formula & space group & system & functional & remark & result \\
\hline
LaCaPtAl & R3m & - & PBEsol & - & elastic modulus C$_{33}$ 15.88 GPa; elastic modulus C$_{44}$ 7.12 GPa; direction-averaged Drude plasma frequency 2.516 eV; basal-plane Drude plasma energy ħω_p 2.790 eV; c-axis Drude plasma frequency 1.851 eV; ρ$_{0λ}$ averaged over transport directions 18.68 10⁻¹⁶ Ω m² \\
V4FeMo3 & Fmmm & - & HISS & - & lowest zone-center optical phonon frequency (negative if imaginary) 86.32 cm^-1 \\
HfNbInC & P$\bar{3}$m1 & - & SevenNet-l3i5 (machine-learned potential) & - & atomic volume 17.0 A^3/atom \\
Cu$_2$STe & P$\bar{4}$m2 & +2.4% biaxial strain in the (100) plane, other dimensions held & PBEsol & - & electron-phonon resistivity at 300 K 25.1 uOhm cm \\
C11b Cr2Al & I4/mmm & +2% uniaxial strain along [100] & r2SCAN & - & DOS near E$_F$ (about ±0.2 eV) 0.794 states/eV per atom; average v$_F$ 2.940 10⁵ m/s; strain energy 4.529 meV/atom; applied uniaxial stress (σ > 0 for tension) 5.717 GPa \\
Ag$_4$Al & Immm & at 5 GPa & EAM (force field) & - & lowest zone-center optical phonon frequency (negative if imaginary) 62.98 cm^-1 \\
Sc$_2$AsPO$_6$ & R3m & - & r2SCAN & - & lowest zone-center optical phonon frequency (negative if imaginary) 99.12 cm^-1; mean electronic dielectric constant ε$_∞$ 3.643; isotropically averaged refractive index n(λ → ∞) 1.909; optical anisotropy Δn (n$_e$ − n$_o$) -0.126 \\
Cu2AlBS4 & I-4 & -0.8% biaxial strain in the (001) plane & PBEsol & - & strain energy 0.856 meV/atom; average in-plane stress (tensile positive) -1.093 GPa \\
ZrIr$_2$Zn & P4/mmm & - & PBEsol & - & DOS near E$_F$ (about ±0.2 eV) 0.224 states/eV per atom; average v$_F$ 5.766 10⁵ m/s; Hill shear modulus 86.09 GPa; Young's modulus E in the Hill approximation 229.1 GPa; elastic modulus C$_{11}$ 301.4 GPa; elastic modulus C$_{12}$ 176.2 GPa \\
RhCu$_8$ & I4/mmm & - & r2SCAN & - & formation energy 0.01 eV atom⁻¹ \\
HfSSe & P3m1 & -2% biaxial strain in the (0001) plane & HSE06+D3(BJ) & - & calculated direct band gap 1.642 eV; strain energy 9.848 meV/atom; average in-plane stress (tensile positive) -3.626 GPa \\
Ga6Se5S & P3m1 & - & r2SCAN+D3(BJ) & - & lowest zone-center optical phonon frequency (negative if imaginary) 15.66 cm^-1 \\
WPt$_3$ & P4/mmm & - & PBEsol & without LO-TO splitting & highest phonon wavenumber at q = 0 (without LO–TO splitting) 198 cm^-1 \\
Ni$_3$Cu$_2$Pt & C2/m & - & PBEsol & - & total magnetic moment per atom 0.25 Bohr magnetons per atom \\
Cd$_2$Hg$_2$ZnSe$_5$ & R3m & -1.2% biaxial strain in the (10-10) plane & Stillinger-Weber (force field) & - & atomic volume 26.4 A^3/atom \\
Y$_3$ScC$_2$Te$_2$ & P3m1 & on the lattice of Y3ScC2Se2 & r2SCAN & doubtful & ab-plane electron-phonon resistivity at room temperature 38.65 uOhm cm; phonon-induced electrical resistivity in the c direction at room temperature 111.8 uOhm cm; dimensionless electron–phonon coupling λ$_{el}$-ph 0.180; electron mean free path (EMFP) at room temperature 13.16 nm \\
Sr2SnPbO6 & Cm & - & r2SCAN+rVV10 & - & conduction-band effective mass 0.37 m_0 \\
Pt$_2$Au$_3$ & R$\bar{3}$m & +2% biaxial strain in the (0001) plane, other dimensions held & PBEsol & - & DOS near E$_F$ (about ±0.2 eV) 0.486 states/eV per atom; strain energy 18.44 meV/atom; average in-plane stress (tensile positive) 8.469 GPa \\
WRuCoPd & Pmmm & - & PBEsol & - & Poisson's ratio (Voigt–Reuss–Hill average) 0.273; aggregate compressional wave velocity V$_P$ 5.970 km/s; S-wave velocity of the polycrystalline material 3.337 km/s; Debye temperature derived from elastic moduli 466.9 K \\
lanthanum silver oxysulfide & P4/nmm & - & PBEsol & - & formation energy -2.07 eV atom⁻¹ \\
Cu$_2$InGaW$_4$O$_{16}$ & C2 & - & HSE06 & - & Γ-point frequency of the computational cell's topmost phonon branch 924.1 cm^-1; formation energy referenced to the C2/c phases of CuInW$_2$O$_8$ and CuGaW$_2$O$_8$ 5.824 meV/atom \\
CaAsN & P21/m & - & PET-OMAD-S (machine-learned potential) & - & Hill shear modulus 37.64 GPa; Young's modulus E in the Hill approximation 94.23 GPa; Poisson's ratio (Voigt–Reuss–Hill average) 0.252; aggregate compressional wave velocity V$_P$ 5.348 km/s; S-wave velocity of the polycrystalline material 3.081 km/s; Debye temperature derived from elastic moduli 388.6 K \\
Cu$_2$Co$_2$PtNi & P4/mmm & +1% biaxial strain in the (001) plane, other dimensions held & PBEsol & - & lowest zone-center optical phonon frequency (negative if imaginary) 86.36 cm^-1 \\
SrBiF$_5$ & C2/c & - & HSE06 & - & calculated VBM–CBM gap 6.01 eV \\